RPBE on r²SCAN geometries gives dissolved Fe in HfC (Fm-3m) (rich limits set by the pure elements or spontaneous vacancies, ignoring other compounds) (remark: the same calculation in r2SCAN missed its lab check; this route is in doubt) an activation energy for Hf-vacancy-mediated diffusion at equilibrium under Hf-rich conditions, referenced to the most stable site of 10.09 eV and an equilibrium E_a for Hf-vacancy-assisted diffusion from the ground-state site, C-rich of 8.97 eV.